Relaxed structures from a DFT study of AlH2(iPr-amd) adsorbed on Al-terminated Ni2Al3(10-11)

They can include metastable forms and reference structures, such as a clean host or a free molecule. Learned potentials proposed many of the starting structures, and made any amorphous part.

A slab (Al97C8H19N2Ni48), relaxed in rev-vdW-DF2 with the first 80 atoms held:
174
Lattice="14.4624 0 0 -5.5086 13.3723 0 0 0 27.5" pbc="T T F"
Al 3.022 0.398 6
Al 11.372 2.069 6
Al 5.26 3.741 6
Al -0.852 5.412 6
Al 7.498 7.084 6
Al 1.386 8.755 6
Al 9.737 10.427 6
Al 3.625 12.099 6
Al 5.679 1.039 6.107
Al 8.526 1.554 6.054
Al -0.432 2.711 6.107
Al 2.414 3.226 6.054
Al 7.918 4.382 6.107
Al 10.764 4.897 6.054
Al 1.806 6.054 6.107
Al 4.652 6.569 6.054
Al 10.156 7.725 6.107
Al -1.46 8.24 6.054
Al 4.044 9.397 6.107
Al 6.891 9.912 6.054
Al -2.068 11.068 6.107
Al 0.779 11.583 6.054
Al 6.283 12.74 6.107
Al -5.333 13.255 6.054
Ni 1.365 1.507 7.418
Ni 9.716 3.178 7.418
Ni 3.604 4.85 7.418
Ni -2.508 6.521 7.418
Ni 5.842 8.193 7.418
Ni -0.27 9.864 7.418
Ni 8.081 11.536 7.418
Ni 1.969 13.207 7.418
Ni 10.133 0.478 7.528
Ni 4.022 2.149 7.528
Ni 12.372 3.821 7.528
Ni 6.26 5.492 7.528
Ni 0.148 7.164 7.528
Ni 8.498 8.835 7.528
Ni 2.386 10.507 7.528
Ni -3.725 12.178 7.528
Al 5.819 0.945 8.839
Al -0.292 2.617 8.839
Al 8.058 4.288 8.839
Al 1.946 5.96 8.839
Al 10.296 7.631 8.839
Al 4.184 9.303 8.839
Al -1.928 10.974 8.839
Al 6.423 12.646 8.839
Al 2.973 0.43 8.892
Al 8.477 1.587 8.946
Al 11.324 2.102 8.892
Al 2.365 3.258 8.946
Al 5.212 3.773 8.892
Al 10.716 4.929 8.946
Al -0.9 5.445 8.892
Al 4.604 6.601 8.946
Al 7.45 7.116 8.892
Al -1.508 8.273 8.946
Al 1.338 8.788 8.892
Al 6.843 9.944 8.946
Al 9.689 10.459 8.892
Al 0.73 11.616 8.946
Al 3.577 12.131 8.892
Al -5.381 13.287 8.946
Ni 10.275 0.383 10.257
Ni 4.163 2.054 10.257
Ni 12.514 3.726 10.257
Ni 6.402 5.397 10.257
Ni 0.29 7.069 10.257
Ni 8.64 8.74 10.257
Ni 2.529 10.412 10.257
Ni -3.583 12.083 10.257
Ni 12.932 1.025 10.366
Ni 6.82 2.696 10.366
Ni 0.708 4.368 10.366
Ni 9.058 6.04 10.366
Ni 2.946 7.711 10.366
Ni -3.166 9.383 10.366
Ni 5.185 11.054 10.366
Ni -0.927 12.726 10.366
Al 4.731 6.519 11.64
Al -1.378 8.193 11.64
Al 6.975 9.854 11.645
Al 0.862 11.529 11.646
Al -5.252 13.198 11.635
Al 5.77 0.981 11.74
Al 8.606 1.494 11.681
Al -0.337 2.643 11.727
Al 2.498 3.167 11.651
Al 8.056 4.294 11.738
Al 10.851 4.827 11.723
Al 1.921 5.986 11.712
Al 10.279 7.635 11.7
Al 4.147 9.321 11.723
Al -1.956 10.997 11.716
Al 6.403 12.663 11.706
Al 2.932 0.453 11.768
Al 11.269 2.131 11.768
Al 5.167 3.805 11.757
Al -0.944 5.484 11.751
Al 7.415 7.146 11.765
Al 1.304 8.812 11.779
Al 9.651 10.481 11.784
Al 3.539 12.147 11.759
Ni 0.868 4.265 13.145
Ni 13.128 0.903 13.178
Ni 6.995 2.58 13.202
Ni 9.219 5.919 13.239
Ni 3.139 7.582 13.233
Ni -2.981 9.282 13.191
Ni 5.356 10.935 13.169
Ni -0.758 12.612 13.19
Ni 1.885 13.237 13.241
Ni 1.283 1.565 13.265
Ni 3.497 4.903 13.262
Ni -2.594 6.581 13.28
Ni 5.755 8.251 13.257
Ni -0.355 9.928 13.282
Ni 7.996 11.605 13.28
Ni 9.614 3.274 13.519
Al 11.462 2.095 14.42
Al 5.158 3.6 14.441
Al -0.843 5.365 14.434
Al 5.007 6.305 14.397
Al 10.086 7.809 14.409
Al -1.164 8.045 14.404
Al 6.179 12.813 14.447
Al -5.033 13.075 14.421
Al 3.089 0.468 14.472
Al 5.695 1.016 14.534
Al 8.716 1.295 14.521
Al -0.448 2.741 14.525
Al 2.551 3.119 14.485
Al 7.662 4.514 14.499
Al 1.718 6.099 14.477
Al 7.528 7.163 14.461
Al 1.427 8.768 14.488
Al 4.02 9.42 14.506
Al 7.109 9.781 14.45
Al 9.74 10.418 14.503
Al -2.162 11.152 14.471
Al 1.015 11.428 14.451
Al 3.631 12.04 14.455
Al 10.992 4.897 14.677
H 8.492 1.718 16.225
Al 9.381 3.213 16.163
H 7.947 4.132 16.242
H 9.36 6.484 16.633
N 10.574 4.814 16.686
H -2.64 7.224 16.859
H 10.427 0.122 17.085
C 10.052 6.048 17.378
C 11.29 3.941 17.521
H -1.327 5.006 17.507
N 10.676 2.785 17.612
C 11.119 7.098 17.696
H 10.632 8.069 17.876
C 10.371 0.401 18.146
H 12.229 1.487 18.176
C 12.594 4.301 18.153
H -1.247 3.408 18.307
H 9.311 0.538 18.409
C 11.168 1.665 18.437
H 8.43 4.986 18.392
C 9.233 5.702 18.621
H -2.765 6.844 18.596
H 5.262 12.94 18.742
H 8.765 6.616 19.014
H 12.44 4.782 19.133
H 9.863 5.279 19.421
C 11.056 2.026 19.923
H 10.005 2.228 20.179
H 11.654 2.905 20.195
H 11.4 1.179 20.534

A slab (Al97C8H19N2Ni48), relaxed in rev-vdW-DF2 with the first 80 atoms held:
174
Lattice="14.4624 0 0 -5.5086 13.3723 0 0 0 27.5" pbc="T T F"
Al 3.022 0.398 6
Al 11.372 2.069 6
Al 5.26 3.741 6
Al -0.852 5.412 6
Al 7.498 7.084 6
Al 1.386 8.755 6
Al 9.737 10.427 6
Al 3.625 12.099 6
Al 5.679 1.039 6.108
Al 8.526 1.554 6.054
Al -0.432 2.711 6.108
Al 2.414 3.226 6.054
Al 7.918 4.382 6.108
Al 10.764 4.897 6.054
Al 1.806 6.054 6.108
Al 4.652 6.569 6.054
Al 10.156 7.725 6.108
Al -1.46 8.24 6.054
Al 4.044 9.397 6.108
Al 6.891 9.912 6.054
Al -2.068 11.068 6.108
Al 0.779 11.583 6.054
Al 6.283 12.74 6.108
Al -5.333 13.255 6.054
Ni 1.365 1.507 7.418
Ni 9.716 3.178 7.418
Ni 3.604 4.85 7.418
Ni -2.508 6.521 7.418
Ni 5.842 8.193 7.418
Ni -0.27 9.864 7.418
Ni 8.081 11.536 7.418
Ni 1.969 13.207 7.418
Ni 10.133 0.478 7.528
Ni 4.022 2.149 7.528
Ni 12.372 3.821 7.528
Ni 6.26 5.492 7.528
Ni 0.148 7.164 7.528
Ni 8.498 8.835 7.528
Ni 2.386 10.507 7.528
Ni -3.725 12.178 7.528
Al 5.819 0.945 8.839
Al -0.292 2.617 8.839
Al 8.058 4.288 8.839
Al 1.946 5.96 8.839
Al 10.296 7.631 8.839
Al 4.184 9.303 8.839
Al -1.928 10.974 8.839
Al 6.423 12.646 8.839
Al 2.973 0.43 8.892
Al 8.477 1.587 8.946
Al 11.324 2.102 8.892
Al 2.365 3.258 8.946
Al 5.212 3.773 8.892
Al 10.716 4.929 8.946
Al -0.9 5.445 8.892
Al 4.604 6.601 8.946
Al 7.45 7.116 8.892
Al -1.508 8.273 8.946
Al 1.338 8.788 8.892
Al 6.843 9.944 8.946
Al 9.689 10.459 8.892
Al 0.73 11.616 8.946
Al 3.577 12.131 8.892
Al -5.381 13.287 8.946
Ni 10.275 0.383 10.257
Ni 4.163 2.054 10.257
Ni 12.514 3.726 10.257
Ni 6.402 5.397 10.257
Ni 0.29 7.069 10.257
Ni 8.64 8.74 10.257
Ni 2.529 10.412 10.257
Ni -3.583 12.083 10.257
Ni 12.932 1.025 10.366
Ni 6.82 2.696 10.366
Ni 0.708 4.368 10.366
Ni 9.058 6.04 10.366
Ni 2.946 7.711 10.366
Ni -3.166 9.383 10.366
Ni 5.185 11.054 10.366
Ni -0.927 12.726 10.366
Al 8.61 1.511 11.645
Al 10.837 4.835 11.645
Al -1.371 8.198 11.633
Al 0.851 11.517 11.633
Al -5.256 13.203 11.643
Al 5.788 0.964 11.707
Al 2.481 3.162 11.655
Al 8.019 4.315 11.718
Al -0.946 5.49 11.731
Al 1.911 5.967 11.728
Al 4.731 6.516 11.651
Al 10.267 7.653 11.707
Al 4.165 9.333 11.729
Al 6.975 9.873 11.655
Al -1.953 10.992 11.72
Al 3.518 12.156 11.731
Al 2.941 0.455 11.763
Al 11.286 2.127 11.791
Al -0.342 2.649 11.77
Al 5.162 3.797 11.77
Al 7.409 7.153 11.77
Al 1.31 8.807 11.797
Al 9.653 10.48 11.763
Al 6.375 12.679 11.769
Ni 13.118 0.9 13.219
Ni 6.98 2.59 13.183
Ni 9.217 5.933 13.182
Ni -2.598 6.579 13.233
Ni 3.113 7.599 13.203
Ni -2.971 9.245 13.184
Ni -0.726 12.598 13.183
Ni 1.881 13.269 13.233
Ni 1.3 1.546 13.276
Ni 9.619 3.244 13.25
Ni 0.875 4.205 13.279
Ni 3.514 4.91 13.284
Ni 5.752 8.252 13.284
Ni -0.35 9.918 13.296
Ni 5.399 10.962 13.279
Ni 8.019 11.582 13.276
Al 8.754 1.416 14.426
Al 2.698 3.031 14.429
Al 10.976 4.742 14.428
Al -0.919 5.291 14.387
Al 4.896 6.405 14.44
Al -1.165 8.008 14.403
Al 7.178 9.723 14.43
Al 1.103 11.4 14.404
Al 3.709 12.203 14.387
Al -5.004 13.034 14.423
Al 3.089 0.394 14.454
Al 5.642 1.077 14.473
Al 11.358 2.083 14.542
Al 5.287 3.744 14.478
Al 7.884 4.405 14.5
Al 1.69 6.104 14.473
Al 7.506 7.058 14.478
Al 10.107 7.745 14.473
Al 1.407 8.743 14.529
Al 3.955 9.483 14.475
Al 9.766 10.366 14.454
Al -2.159 11.129 14.461
Al -0.422 2.596 14.687
Al 6.389 12.777 14.686
H -4.918 12.974 16.172
C 11.977 1.668 16.493
N 12.1 0.09 16.594
N 13.484 2.148 16.594
H -0.342 5.052 16.94
H 4.132 11.79 16.941
H 1.45 3.386 16.97
H 6.345 10.747 16.965
Al 13.928 0.354 17.09
H 9.378 0.107 17.422
H 10.059 1.908 17.43
H 11.042 3.356 17.436
H 12.453 4.667 17.417
C 11.088 2.267 17.564
C -0.551 3.034 17.747
C -0.957 4.507 17.676
C 4.41 12.562 17.678
C 5.93 12.734 17.746
C 0.973 2.959 17.869
C 6.567 11.348 17.864
H 1.345 1.93 18.002
H 7.66 11.385 17.994
H 14.272 0.119 18.628
H 11.386 2.061 18.607
H -0.984 2.606 18.669
H 1.314 3.546 18.735
H -0.771 4.976 18.656
H 6.151 10.811 18.73
H 4.047 12.213 18.657
H 6.167 13.293 18.669

A slab (Al97C8H19N2Ni48), relaxed in rev-vdW-DF2 with the first 80 atoms held:
174
Lattice="14.4624 0 0 -5.5086 13.3723 0 0 0 27.5" pbc="T T F"
Al 3.022 0.398 6
Al 11.372 2.069 6
Al 5.26 3.741 6
Al -0.852 5.412 6
Al 7.498 7.084 6
Al 1.386 8.755 6
Al 9.737 10.427 6
Al 3.625 12.099 6
Al 5.679 1.039 6.107
Al 8.526 1.554 6.054
Al -0.432 2.711 6.107
Al 2.414 3.226 6.054
Al 7.918 4.382 6.107
Al 10.764 4.897 6.054
Al 1.806 6.054 6.107
Al 4.652 6.569 6.054
Al 10.156 7.725 6.107
Al -1.46 8.24 6.054
Al 4.044 9.397 6.107
Al 6.891 9.912 6.054
Al -2.068 11.068 6.107
Al 0.779 11.583 6.054
Al 6.283 12.74 6.107
Al -5.333 13.255 6.054
Ni 1.365 1.507 7.418
Ni 9.716 3.178 7.418
Ni 3.604 4.85 7.418
Ni -2.508 6.521 7.418
Ni 5.842 8.193 7.418
Ni -0.27 9.864 7.418
Ni 8.081 11.536 7.418
Ni 1.969 13.207 7.418
Ni 10.133 0.478 7.528
Ni 4.022 2.149 7.528
Ni 12.372 3.821 7.528
Ni 6.26 5.492 7.528
Ni 0.148 7.164 7.528
Ni 8.498 8.835 7.528
Ni 2.386 10.507 7.528
Ni -3.725 12.178 7.528
Al 5.819 0.945 8.839
Al -0.292 2.617 8.839
Al 8.058 4.288 8.839
Al 1.946 5.96 8.839
Al 10.296 7.631 8.839
Al 4.184 9.303 8.839
Al -1.928 10.974 8.839
Al 6.423 12.646 8.839
Al 2.973 0.43 8.892
Al 8.477 1.587 8.946
Al 11.324 2.102 8.892
Al 2.365 3.258 8.946
Al 5.212 3.773 8.892
Al 10.716 4.929 8.946
Al -0.9 5.445 8.892
Al 4.604 6.601 8.946
Al 7.45 7.116 8.892
Al -1.508 8.273 8.946
Al 1.338 8.788 8.892
Al 6.843 9.944 8.946
Al 9.689 10.459 8.892
Al 0.73 11.616 8.946
Al 3.577 12.131 8.892
Al -5.381 13.287 8.946
Ni 10.275 0.383 10.257
Ni 4.163 2.054 10.257
Ni 12.514 3.726 10.257
Ni 6.402 5.397 10.257
Ni 0.29 7.069 10.257
Ni 8.64 8.74 10.257
Ni 2.529 10.412 10.257
Ni -3.583 12.083 10.257
Ni 12.932 1.025 10.366
Ni 6.82 2.696 10.366
Ni 0.708 4.368 10.366
Ni 9.058 6.04 10.366
Ni 2.946 7.711 10.366
Ni -3.166 9.383 10.366
Ni 5.185 11.054 10.366
Ni -0.927 12.726 10.366
Al 8.606 1.503 11.643
Al 2.496 3.173 11.643
Al 10.847 4.838 11.64
Al 4.735 6.511 11.646
Al 6.978 9.85 11.636
Al -5.257 13.2 11.647
Al 5.796 0.964 11.711
Al -0.321 2.633 11.713
Al 8.035 4.305 11.722
Al 1.917 5.984 11.726
Al 10.267 7.646 11.719
Al -1.378 8.187 11.654
Al 4.147 9.326 11.729
Al -1.933 10.979 11.701
Al 0.873 11.524 11.705
Al 3.532 12.175 11.745
Al 6.399 12.659 11.709
Al 2.925 0.46 11.766
Al 11.292 2.118 11.794
Al 5.178 3.793 11.773
Al -0.934 5.467 11.784
Al 7.428 7.128 11.768
Al 1.28 8.823 11.761
Al 9.652 10.489 11.777
Ni 13.095 0.902 13.211
Ni 7.003 2.581 13.187
Ni 0.882 4.255 13.193
Ni 9.257 5.906 13.208
Ni 3.128 7.611 13.24
Ni 5.805 8.213 13.233
Ni -3.012 9.27 13.17
Ni 5.358 10.909 13.188
Ni -0.788 12.636 13.189
Ni 1.262 1.576 13.275
Ni 9.637 3.218 13.285
Ni 3.532 4.896 13.256
Ni -2.581 6.582 13.275
Ni -0.328 9.966 13.347
Ni 7.987 11.596 13.271
Ni 1.85 13.247 13.287
Al 8.79 1.327 14.422
Al 2.667 3.068 14.433
Al 11.082 4.692 14.412
Al 4.92 6.383 14.435
Al -1.246 8.118 14.447
Al 7.155 9.729 14.419
Al -2.201 11.134 14.42
Al 3.542 11.959 14.39
Al -5.066 13.069 14.426
Al 3.022 0.424 14.469
Al 5.604 1.116 14.465
Al 11.373 2.029 14.527
Al -0.538 2.789 14.462
Al 5.287 3.735 14.488
Al 7.87 4.409 14.487
Al -0.79 5.465 14.506
Al 1.791 6.07 14.5
Al 7.537 7.055 14.487
Al 10.109 7.759 14.491
Al 1.394 8.748 14.488
Al 9.727 10.397 14.497
Al 6.151 12.77 14.451
Al 4.19 9.313 14.561
Al 0.805 11.612 14.71
H 1.657 8.854 16.31
H 4.043 9.305 16.341
Al 2.571 10.289 16.39
H -0.789 10.28 16.732
N 0.913 11.451 16.79
H 5.54 11.45 16.996
H -1.481 12.738 17.079
H 6.145 0.701 17.379
C -0.313 10.931 17.49
C 1.761 12.264 17.561
N 2.941 11.692 17.697
C -1.319 12.012 17.89
C 6.912 0.262 18.034
H 7.797 0.917 18.038
H 4.221 13.333 17.979
H -2.289 11.542 18.111
C 5.355 11.508 18.08
H 0.716 9.234 18.416
C 4.092 12.308 18.379
H 5.272 10.483 18.473
H 6.224 11.992 18.547
C 0.053 10.066 18.697
H -0.999 12.554 18.792
H 6.507 0.243 19.059
H -0.86 9.635 19.134
H 0.549 10.663 19.48
C 3.841 12.371 19.889
H 2.96 12.974 20.143
H 3.693 11.356 20.288
H 4.712 12.815 20.391

A slab (Al97C8H19N2Ni48), relaxed in rev-vdW-DF2 with the first 80 atoms held:
174
Lattice="14.4624 0 0 -5.5086 13.3723 0 0 0 27.5" pbc="T T F"
Al 3.022 0.398 6
Al 11.372 2.069 6
Al 5.26 3.741 6
Al -0.852 5.412 6
Al 7.498 7.084 6
Al 1.386 8.755 6
Al 9.737 10.427 6
Al 3.625 12.099 6
Al 5.679 1.039 6.108
Al 8.526 1.554 6.054
Al -0.432 2.711 6.108
Al 2.414 3.226 6.054
Al 7.918 4.382 6.108
Al 10.764 4.897 6.054
Al 1.806 6.054 6.108
Al 4.652 6.569 6.054
Al 10.156 7.725 6.108
Al -1.46 8.24 6.054
Al 4.044 9.397 6.108
Al 6.891 9.912 6.054
Al -2.068 11.068 6.108
Al 0.779 11.583 6.054
Al 6.283 12.74 6.108
Al -5.333 13.255 6.054
Ni 1.365 1.507 7.418
Ni 9.716 3.178 7.418
Ni 3.604 4.85 7.418
Ni -2.508 6.521 7.418
Ni 5.842 8.193 7.418
Ni -0.27 9.864 7.418
Ni 8.081 11.536 7.418
Ni 1.969 13.207 7.418
Ni 10.133 0.478 7.528
Ni 4.022 2.149 7.528
Ni 12.372 3.821 7.528
Ni 6.26 5.492 7.528
Ni 0.148 7.164 7.528
Ni 8.498 8.835 7.528
Ni 2.386 10.507 7.528
Ni -3.725 12.178 7.528
Al 5.819 0.945 8.839
Al -0.292 2.617 8.839
Al 8.058 4.288 8.839
Al 1.946 5.96 8.839
Al 10.296 7.631 8.839
Al 4.184 9.303 8.839
Al -1.928 10.974 8.839
Al 6.423 12.646 8.839
Al 2.973 0.43 8.892
Al 8.477 1.587 8.946
Al 11.324 2.102 8.892
Al 2.365 3.258 8.946
Al 5.212 3.773 8.892
Al 10.716 4.929 8.946
Al -0.9 5.445 8.892
Al 4.604 6.601 8.946
Al 7.45 7.116 8.892
Al -1.508 8.273 8.946
Al 1.338 8.788 8.892
Al 6.843 9.944 8.946
Al 9.689 10.459 8.892
Al 0.73 11.616 8.946
Al 3.577 12.131 8.892
Al -5.381 13.287 8.946
Ni 10.275 0.383 10.257
Ni 4.163 2.054 10.257
Ni 12.514 3.726 10.257
Ni 6.402 5.397 10.257
Ni 0.29 7.069 10.257
Ni 8.64 8.74 10.257
Ni 2.529 10.412 10.257
Ni -3.583 12.083 10.257
Ni 12.932 1.025 10.366
Ni 6.82 2.696 10.366
Ni 0.708 4.368 10.366
Ni 9.058 6.04 10.366
Ni 2.946 7.711 10.366
Ni -3.166 9.383 10.366
Ni 5.185 11.054 10.366
Ni -0.927 12.726 10.366
Al 10.841 4.844 11.648
Al 4.73 6.522 11.631
Al -1.377 8.188 11.65
Al -5.262 13.199 11.629
Al 2.912 0.454 11.744
Al 8.612 1.482 11.713
Al -0.319 2.633 11.7
Al 2.496 3.173 11.666
Al 8.055 4.278 11.697
Al 1.92 5.979 11.703
Al 10.261 7.653 11.741
Al 4.152 9.319 11.716
Al 6.988 9.847 11.653
Al -1.916 10.979 11.693
Al 0.88 11.534 11.712
Al 3.51 12.174 11.696
Al 6.39 12.675 11.724
Al 5.781 0.972 11.755
Al 11.279 2.138 11.779
Al 5.17 3.818 11.755
Al -0.936 5.467 11.786
Al 7.417 7.124 11.778
Al 1.296 8.815 11.798
Al 9.671 10.485 11.777
Ni 13.115 0.892 13.195
Ni 6.955 2.574 13.221
Ni 0.851 4.272 13.202
Ni 9.247 5.909 13.22
Ni 3.137 7.595 13.196
Ni -2.976 9.255 13.208
Ni 5.357 10.94 13.154
Ni -0.762 12.645 13.213
Ni 1.246 1.59 13.258
Ni 9.565 3.188 13.35
Ni 3.485 4.926 13.259
Ni -2.575 6.566 13.289
Ni 5.78 8.235 13.262
Ni 8.025 11.572 13.254
Ni 1.906 13.262 13.251
Ni -0.333 9.998 13.354
Al 3.071 0.526 14.405
Al -0.616 2.774 14.435
Al 5.162 3.643 14.426
Al 7.721 4.492 14.384
Al 11.074 4.626 14.396
Al 1.691 6.188 14.443
Al 4.992 6.33 14.389
Al -1.114 8.068 14.407
Al -2.242 11.198 14.374
Al 3.672 12.128 14.355
Al -4.98 13.028 14.387
Al 11.232 1.87 14.456
Al 2.561 3.126 14.488
Al -0.839 5.41 14.519
Al 7.572 7.151 14.487
Al 10.163 7.721 14.524
Al 1.495 8.929 14.501
Al 4.056 9.414 14.487
Al 7.061 9.799 14.48
Al 9.706 10.332 14.486
Al 6.316 12.703 14.511
Al 5.708 1.012 14.651
Al 0.911 11.635 14.727
Al 8.505 1.447 14.764
H 3.914 11.88 16.084
C 6.359 0.543 16.568
N 0.99 12.341 16.642
N 7.861 1.035 16.664
H -1.725 12.104 16.667
H 8.536 3.879 16.799
H 0.309 10.45 17.088
Al 2.839 12.598 17.098
H 10.309 2.256 17.169
H 6.83 3.576 17.214
H 4.432 0.84 17.474
H 5.501 2.213 17.631
C 7.863 3.434 17.555
C 0.174 11.44 17.567
C -1.336 11.692 17.613
C 5.476 1.116 17.663
C 8.24 1.97 17.791
H -1.857 10.741 17.8
C 9.747 1.898 18.046
H 10.09 0.88 18.285
H -1.621 12.387 18.414
H 8 4.013 18.481
H 3.389 12.336 18.565
H 5.737 0.798 18.687
H 7.727 1.62 18.703
H 10.008 2.545 18.897
H 1.719 10.877 19.03
C 0.703 11.29 18.997
H 0.043 10.596 19.542
H 0.707 12.245 19.543
